{"formula": "substrate-free Hf0.5Zr0.5O2 film with a thickness of 4 cation layers, cut parallel to the (001) plane of the polar Pca21 crystal", "case": "[001] polar axis, Hf and Zr on alternating atomic planes, coverage per 26 Å² of 1 OH⁻ (positive face) and 1 H⁺ (negative face)", "xc": "PBEsol on r2SCAN+rVV10 geometries", "remark": "not checked against measurements", "surface energy (mean of both faces, relative to the crystal and free H2O at 0 K) [J m⁻²]": 1.2, "excess energy over the bulk monoclinic (P21/c) polymorph and free H2O molecules at 0 K [meV per cation]": 542.9, "parent bulk phase energy with the monoclinic (P21/c) bulk set to zero [meV per cation]": 55.8}